DFT results

When In2Te3 (F-43m) is measured, the density is 5.8 g/cm³. According to r2SCAN+rVV10, Bi2Te3-type In2Te3 (space group R-3m) has a modulus of rigidity of 16.7 GPa, a Young's modulus E of 43.1 GPa, a Poisson ratio of 0.29, a mass per unit volume of 6.57 g/cm³, a bulk modulus B of 31.5 GPa and a universal anisotropic index of 1.1.